First-principles data

The H-vacancy pair (H<sub>i</sub>–V<sub>As</sub>) in AlAs (aluminum arsenide) (charge 0, atom: As with 4 Al at 2.47 to 2.53 Å, 3.8 Å from the defect) was studied in PBEsol ΔSCF on r²SCAN geometries (remark: such values missed their lab check; one k-point can split like atoms by about 0.3 eV), where its core-level As 3d binding-energy shift (relative to the perfect crystal) equals 0.11 eV.
The Mg-As pair (Mg<sub>Ga</sub>–As<sub>Ga</sub>) in GaAs (gallium arsenide) (charge -1, atom: As with 4 As at 2.50 to 2.62 Å, part of the defect) was studied in r²SCAN ΔSCF (remark: such values missed their lab check; one k-point can split like atoms by about 0.3 eV), where its core-level As 3d binding-energy shift (relative to the perfect crystal) equals 0.53 eV, its initial-state part of the As 3d shift (relative to the perfect crystal) equals 0.66 eV and its final-state (screening) part of the As 3d shift (relative to the perfect crystal) equals -0.13 eV.
The H-Be pair (H<sub>i</sub>–Be<sub>B</sub>) in zincblende BAs (charge 0, atom: As with 1 H at 1.63 Å, 3 B at 2.06 to 2.07 Å and 1 Be at 2.44 Å, 1.6 Å from the defect) was studied in HSE06 ΔSCF on r²SCAN geometries (remark: such values missed their lab check; one k-point can split like atoms by about 0.3 eV), where its core-level As 3d binding-energy shift (relative to the perfect crystal) equals 0.46 eV.
Within PBEsol ΔSCF on r²SCAN geometries, the Cl-As pair (Cl<sub>C</sub>–As<sub>Si</sub>) in 4H-SiC (4H polytype, charge +2, on the Si site with 4 C at 1.89 to 1.90 Å and the C site with 4 Si at 1.89 Å, atom: As with 3 C at 1.91 to 1.92 Å and 2 Si at 2.47 Å, part of the defect) (remark: such values missed their lab check) is found to have a core-level As 3d binding-energy shift (relative to As on Si's site at charge +1) of -1.20 eV.